| Crystal | System | Theory | Remark | Result |
|---|---|---|---|---|
| corundum (aluminum(III) oxide) | Nb-for-Al substitution (NbAl), lowest-energy configuration for each charge state | HSE06 | not checked against measurements | charge-state +1 relaxation volume, Fermi level pinned to the valence band edge 9.2 Å3; relaxation volume in charge state +1 with the Fermi level at the conduction band minimum 17.4 Å3 |
| otherwise H-covered Si(001)-2×1, with one As atom in the nearest like top site that isn't bonded to the site | reaction SiH2Cl2(g) → SiH2Cl* + Cl* (dissociative adsorption) at the two atoms of one dimer (bare Si and bare Si), no H on As, 2.36 nm² cell | HSE06-D3(BJ)//r²SCAN+rVV10 | r2SCAN+rVV10 missed its lab check on barriers | activation barrier relative to the adsorbed state 0.02 eV; apparent activation energy (TS relative to the separated reactants) -0.54 eV; energy barrier of the reverse step 2.06 eV; max(Ej − Ei) over all states i and later states j of the reaction path 0.02 eV |
| Cu2O(100) with 5.6 bridging OH per nm² (a model of copper's native oxide) | reaction O-[C4H12NSi]* + MoCl5 → O-MoCl4* + [C4H12NSi]Cl at a full inhibitor layer of bis(dimethylamino)dimethylsilane (bound by SiMe2(NMe2)2 + H* → SiC4H12N* + C2H7N; 1.4 per nm²), less one molecule per cell,, 1.43 nm² cell | HSE06-D3(BJ)//r²SCAN+rVV10 | not checked against measurements; its electronic state is in doubt | activation energy from the adsorbed state 3.15 eV; adsorbed-product state energy with respect to the isolated reactants -1.19 eV; net reaction energy with reactants and products at infinite separation -1.42 eV |
| a-InGaZnO₄ | In atom (bonded to 6 O; 3.76 Å from the defect) at interstitial H (charge -1; as a hydroxyl; nearest metals Zn at 2.4 Å, Ga at 2.4 Å, Zn at 2.7 Å, In at 3.1 Å and In at 3.3 Å) | r²SCAN | not checked against measurements; a learned potential made the glass; metals trap two of the electrons, and in HSE06 such forms are almost never as stable as charge +1; includes a lasting rearrangement of the glass; without the cell's charged background, about 0.2 eV higher per unit of positive charge; with the core hole its sign may differ | initial-state In 1s core-level binding energy shift relative to the In average in the defect-free film 0.20 eV; initial-state ΔBE(In 1s) vs. the same atom without the defect 0.23 eV |